Computed values

[rVV10] Re3S3Se2Te (Cm): formation enthalpy = -0.20 eV/atom